First-principles data

Formula & Case & Theory & Remark & Result \\
\hline
neutral He atom interacting with a neutral Al atom in vacuum & lowest state found, impact parameter b = 0, vs. E$_{cm}$ & scalar-relativistic ωB97M-V & not checked against measurements & distance of closest approach at 1000 eV 0.1589 Å; distance of closest approach at 3000 eV 0.0784 Å \\
neutral Rb atom interacting with a neutral Lu atom in vacuum & lowest state found, impact parameter b = 0, vs. E$_{cm}$ & scalar-relativistic r2SCAN & not checked against measurements & distance of closest approach at 1 eV 2.539 Å; distance of closest approach at 3 eV 2.217 Å; distance of closest approach at 10 eV 1.840 Å; distance of closest approach at 30 eV 1.511 Å; distance of closest approach at 100 eV 1.188 Å; distance of closest approach at 300 eV 0.928 Å \\
an isolated pair of neutral Si and I atoms & lowest electronic state found, head-on collision, by centre-of-mass energy & scalar-relativistic CCSD(T) & not checked against measurements & distance of closest approach at 1000 eV 0.563 Å \\
neutral S atom interacting with a neutral Ba atom in vacuum & lowest state found, impact parameter b = 0, vs. E$_{cm}$ & scalar-relativistic LDA & not checked against measurements & distance of closest approach at 1 eV 1.844 Å; distance of closest approach at 3 eV 1.781 Å; distance of closest approach at 10 eV 1.630 Å; distance of closest approach at 30 eV 1.413 Å; distance of closest approach at 100 eV 1.128 Å; distance of closest approach at 300 eV 0.840 Å \\
neutral O atom interacting with a neutral Kr atom in vacuum & lowest state found, impact parameter b = 0, vs. E$_{cm}$ & scalar-relativistic LDA & not checked against measurements & distance of closest approach at 1 eV 1.519 Å; distance of closest approach at 3 eV 1.402 Å; distance of closest approach at 10 eV 1.232 Å; distance of closest approach at 30 eV 1.052 Å; distance of closest approach at 100 eV 0.839 Å; distance of closest approach at 300 eV 0.631 Å \\
neutral P atom interacting with a neutral Te atom in vacuum & lowest state found, impact parameter b = 0, vs. E$_{cm}$ & scalar-relativistic r2SCAN & not checked against measurements & distance of closest approach at 1000 eV 0.570 Å; distance of closest approach at 3000 eV 0.3828 Å \\
an isolated pair of neutral Cu and Rh atoms & lowest electronic state found, head-on collision, by centre-of-mass energy & scalar-relativistic LDA & not checked against measurements & distance of closest approach at 1000 eV 0.607 Å; distance of closest approach at 3000 eV 0.4362 Å \\
neutral Zn atom interacting with a neutral Tl atom in vacuum & lowest state found, impact parameter b = 0, vs. E$_{cm}$ & scalar-relativistic r2SCAN & not checked against measurements; lacks spin-orbit coupling, which matters here & distance of closest approach at 1 eV 2.133 Å; distance of closest approach at 3 eV 1.942 Å; distance of closest approach at 10 eV 1.684 Å; distance of closest approach at 30 eV 1.432 Å; distance of closest approach at 100 eV 1.157 Å \\
neutral N atom interacting with a neutral Nb atom in vacuum & lowest state found, impact parameter b = 0, vs. E$_{cm}$ & scalar-relativistic r2SCAN & not checked against measurements & distance of closest approach at 1 eV 1.277 Å; distance of closest approach at 3 eV 1.241 Å; distance of closest approach at 10 eV 1.152 Å; distance of closest approach at 30 eV 1.013 Å; distance of closest approach at 100 eV 0.821 Å; distance of closest approach at 300 eV 0.627 Å \\
neutral P atom interacting with a neutral K atom in vacuum & lowest state found, impact parameter b = 0, vs. E$_{cm}$ & scalar-relativistic LDA & not checked against measurements & distance of closest approach at 1000 eV 0.436 Å; distance of closest approach at 3000 eV 0.2755 Å \\
neutral As atom interacting with a neutral In atom in vacuum & lowest state found, impact parameter b = 0, vs. E$_{cm}$ & scalar-relativistic PBE0 & not checked against measurements & distance of closest approach at 1 eV 1.973 Å; distance of closest approach at 3 eV 1.842 Å; distance of closest approach at 10 eV 1.629 Å; distance of closest approach at 30 eV 1.392 Å; distance of closest approach at 100 eV 1.123 Å; distance of closest approach at 300 eV 0.895 Å \\
neutral Ti atom interacting with a neutral As atom in vacuum & lowest state found, impact parameter b = 0, vs. E$_{cm}$ & scalar-relativistic ωB97M-V & not checked against measurements & distance of closest approach at 1 eV 1.792 Å; distance of closest approach at 3 eV 1.699 Å; distance of closest approach at 10 eV 1.521 Å; distance of closest approach at 30 eV 1.290 Å; distance of closest approach at 100 eV 1.019 Å; distance of closest approach at 300 eV 0.771 Å \\
neutral Sc atom interacting with a neutral In atom in vacuum & lowest state found, impact parameter b = 0, vs. E$_{cm}$ & scalar-relativistic MP2 & not checked against measurements; less sure, as one determinant describes the pair poorly & distance of closest approach at 3 eV 2.017 Å \\
neutral K atom interacting with a neutral Se atom in vacuum & lowest state found, impact parameter b = 0, vs. E$_{cm}$ & scalar-relativistic Hartree-Fock & not checked against measurements & distance of closest approach at 1 eV 2.167 Å; distance of closest approach at 3 eV 1.996 Å; distance of closest approach at 10 eV 1.698 Å; distance of closest approach at 30 eV 1.364 Å; distance of closest approach at 100 eV 1.055 Å; distance of closest approach at 300 eV 0.779 Å \\
neutral Ne atom interacting with a neutral Ta atom in vacuum & lowest state found, impact parameter b = 0, vs. E$_{cm}$ & scalar-relativistic ωB97M-V & not checked against measurements & distance of closest approach at 1000 eV 0.510 Å; distance of closest approach at 3000 eV 0.349 Å \\
an isolated pair of neutral Mn and Ga atoms & lowest electronic state found, head-on collision, by centre-of-mass energy & scalar-relativistic MP2 & not checked against measurements & distance of closest approach at 3000 eV 0.3778 Å \\